DFT results

r²SCAN+rVV10 run on perovskite SrTiO3 with 4 Pb for Sr in 8 formula units, one quasi-random cell, stress-free, space group P42mc, pseudocubic axes a ≤ b ≤ c (remark: not checked against measurements; the cell is polar, so this may be a frozen ferroelectric's response; omits the quantum motion that keeps real SrTiO3 non-polar; includes local shifts around the defects) finished: ionic polarisation (point-charge model, formal valences) = 35.9 μC/cm2
DFT-LDA run on perovskite BaTiO3/CaTiO3 (001) superlattice, 1 and 1 cation planes in turn, stress-free, space group Aem2, pseudocubic axes a ≤ b (remark: not checked against measurements; the cell is polar, so this may be a frozen ferroelectric's response) finished: ionic polarisation (point-charge model, formal valences) = 35.2 μC/cm2
GGA-PBEsol run on anatase TiO2 with 1 Ga for Ti and 1 V for Ti in 16 formula units, lowest arrangement found, stress-free, space group P1, the ideal anatase cell's axes a ≤ b (remark: not checked against measurements; the cell is polar, so this may be a frozen ferroelectric's response; includes local shifts around the defects) finished: ionic polarisation (point-charge model, formal valences) = 4.2 μC/cm2
r²SCAN+rVV10 run on anatase TiO2 supercell of 16 formula units with 1 La and 1 P substituting for Ti, lowest-energy configuration found, zero stress, space group P1, axes of the ideal anatase cell with a ≤ b (remark: not checked against measurements; the cell is polar, so this may be a frozen ferroelectric's response; includes local shifts around the defects) finished: ionic polarisation (point-charge model, formal valences) = 7.2 μC/cm2
DFT-LDA run on BaTiO3-based perovskite alloy with 2 Na on the Ba sublattice and 2 Ta on the Ti sublattice per 8 formula units, Cm (No. 8), single SQS cell at zero stress, a ≤ b ≤ c in the pseudocubic setting (remark: not checked against measurements; the cell is polar, so this may be a frozen ferroelectric's response; includes local shifts around the defects) finished: ionic polarisation (point-charge model, formal valences) = 17.4 μC/cm2
GGA-PBEsol run on BaO:Ca (rock salt, 2 Ca_Ba in 16 f.u.), one quasi-random cell, stress-free, space group Fmm2, pseudocubic axes a ≤ b ≤ c (remark: not checked against measurements; functionals disagree on whether it's polar; the cell is polar, so this may be a frozen ferroelectric's response; includes local shifts around the defects) finished: ionic polarisation (point-charge model, formal valences) = 10.4 μC/cm2